Computed values

* wurtzite GaN (P63mc), F on N's site next to Li on Ga's site, charge 0, atom: Li with 3 N at 1.96 to 1.98 Å and 1 F at 2.23 Å, part of the defect: HSE06 ΔSCF on r²SCAN geometries (remark: such values missed their lab check, which had only other elements) core-level Li 1s binding-energy shift (relative to Li on Ga's site at charge -2) 1.48 eV
* osmium monosilicide (OsSi) (Pm-3m), free-standing (111) slab, 2.97 nm thick,, 35 atomic layers, both faces Si-terminated: RPBE on rescaled r²SCAN geometries (remark: this method missed its lab check on elements' work functions) work function 4.92 eV
* SiH2CH3* on Si-terminated TaSi2(10-12) precovered with 11.8 Si*/nm², 1.53 nm² cell: rev-vdW-DF2 shortest bond from adsorbate Si to surface Si 2.35 Å, C-H bond length within the adsorbate 1.10 Å, C-Si bond length within the adsorbate 1.88 Å, Si-H bond length within the adsorbate 1.50 Å
* SiMe3(NMe2) adsorbed on bare rutile GeO2(110), coverage 0.93 per nm², intact: rev-vdW-DF2//r²SCAN+rVV10 (remark: not checked against measurements; depends on the slab's thickness; at best metastable, as a reacted form is lower in r2SCAN+rVV10) adsorption energy (negative if bound) -1.07 eV